1. Cs3KH3Br (space group Pmmm, orthorhombic): PBEsol (remark: doubtful: the cell and its end members may not have kept one structure) energy of mixing ΔE_mix (reference states: Cs4H3Br and K4H3Br, both in space group Pmmm) 21.39 meV/atom